Simulation summary

H-decorated O vacancy near the interface of amorphous Al2O3 on amorphous In3GaZn2O8, 1.3 Å from interface 1 on the amorphous In3GaZn2O8 side / r²SCAN (remark: one site in one model; a nearby site is lower; a lower state of another sort isn't counted; a lower structure may be missing; the passivant doesn't stay bonded at the defect; includes a wider rearrangement of the stack; not checked against measurements) / hydrogen binding energy (positive when bound, relative to the free atom) for EF at the top of the valence band of amorphous In3GaZn2O8: 4.89 eV / binding energy Eb referenced to an isolated H atom, positive for a bound state, for the Fermi level at the middle of the amorphous In3GaZn2O8 band gap: 4.30 eV / energy gain on capture of a free H atom (positive if bound), Fermi level at the a-In3GaZn2O8 conduction band minimum: 3.71 eV
a-InGaZnO4 obtained at a quenching rate of 270 K ps⁻¹, O atom (bonded to 1 In and 3 Zn; 3.84 Å from the defect) at interstitial H (charge +1; as a hydroxyl; nearest metals Zn at 2.2 Å, Ga at 2.4 Å, Zn at 2.6 Å, Zn at 2.7 Å and In at 2.7 Å) / HSE06 on r²SCAN geometries (remark: such values missed their lab check; a learned potential made the glass) / ¹⁷O quadrupole coupling constant (C_Q): 1.69 MHz
beta-Ga2O3 in C2/m, N on O's site, charge 0, spin 1/2, on the O site with 3 Ga at a mean 1.87 Å, about Cs symmetry / r²SCAN on HSE06 geometries / sum of Ga atomic spin populations: -0.02 electrons / sum of N atomic spin populations: 0.87 electrons / sum of O atomic spin populations: 0.15 electrons
TiCl4 + SiH2I2 → TiCl3I + SiH2ClI TS (ligand exchange, gas phase), singlet reaction channel / ωB97X-D3(BJ) / imaginary-mode wavenumber (magnitude): 116 1/cm / net charge of the first reactant fragment from Hirshfeld population analysis: -0.07 e
adsorbed Ru(CH2CHCHCH2) on Ru(0001) with preadsorbed O at 11.8 atoms/nm², periodic surface cell of 1.02 square nanometres / rev-vdW-DF2 (remark: this method missed its lab check on clean surfaces) / ΔEf (vs. Ru(s), CH4(g), H2(g)): 4.63 eV / weakening of adsorption relative to the clean surface (positive if weaker): 0.84 eV
single gas-phase pair of neutral F and Mg atoms, collision treated classically, repulsive wall only, lowest state found, as a function of relative translational energy / scalar-relativistic CCSD(T) (remark: not checked against measurements) / momentum-transfer cross section at 100 eV: 2.11 Å² / momentum-transfer cross section at 300 eV: 1.02 Å² / momentum-transfer cross section at 1000 eV: 0.431 Å² / momentum-transfer cross section at 3000 eV: 0.169 Å²
3-layer stack of InSe in AbbA CaaC AccA stacking, site order: bottom to top, uppercase = anion / LDA (remark: not checked against measurements; the LDA lacks long-range dispersion) / per-interface interlayer cohesive energy: 10.05 meV/Å²
silicon-I, vanadium interstitial, total magnetization (μB): 4 for q = +1, 5 for q = 0 / r²SCAN (remark: the spin is unsure; this level is far from its measurements; such values missed their lab check) / emission linewidth at 0 K for electron capture by the +1 charge state: 0.06 eV / emission bandwidth at 0 K for hole capture by a center of charge 0: 0.06 eV
polar orthorhombic (Pca21) ZrO2 with Gd on 6.25% of the cation sites and compensating vacancies on 1.56% of the O sites, clamped to the polar phase's (001) plane at +1% biaxial strain, in its own lowest orientation, one quasi-random Zr30Gd2O63 cell / GGA-PBEsol (remark: not checked against measurements) / shortest edge length of the pseudo-cubic unit cell: 5.051 Å / intermediate pseudocubic lattice constant: 5.128 Å / largest of the three pseudocubic cell lengths: 5.315 Å
reaction Mo(Cp)* + O* → Mo(cyclo[CCHCHCHCH])* + OH* on Mo(111) / harmonic transition-state theory on rev-vdW-DF2 (remark: this method missed its lab check on barriers) / log10 of the forward rate constant in s⁻¹ at 200 °C, per site at unit coverages: -1.2 / log10 of the forward rate constant in s⁻¹ at 300 °C, per site at unit coverages: 1.2 / log10 of the forward rate constant in s⁻¹ at 400 °C, per site at unit coverages: 2.9 / log10 of the reverse rate constant in s⁻¹ at 300 °C, per site at unit coverages: 8.4
gas-phase reaction Si(CH3)3(N(CH3)2) + SiF(OSiH3)3 → SiF(CH3)3 + Si(OSiH3)3(N(CH3)2), second reactant: a molecular model of a fluoride; surface modeled: silica / PW6B95-D3(BJ)//ωB97X-D3(BJ) (remark: not checked against measurements) / heat of reaction ΔH at 298 K: -18.8 kJ mol⁻¹
non-crystalline In–Ga–Zn oxide with [In]:[Ga]:[Zn] = 1:3:6, O atom (bonded to 3 Zn; 2.79 Å from the defect) at an O vacancy holding one H (charge +1; as H on metal; the missing O was bonded to 1 Ga and 3 Zn; nearest metals Ga at 1.7 Å, Zn at 2.1 Å, Zn at 2.4 Å, Zn at 2.8 Å and Zn at 3.3 Å) / LAK on r²SCAN geometries (remark: such values missed their lab check; a learned potential made the glass) / ¹⁷O quadrupole coupling constant (C_Q): 4.12 MHz